r2SCAN meta-GGA run on Ti [#194], Pd interstitial migration finished: magnetic moment of Pd (at the transition state) = 0 μB, relaxation volume (at the transition state) = 19.5 Å³, shortest Pd-Ti distance (at the transition state) = 2.36 Å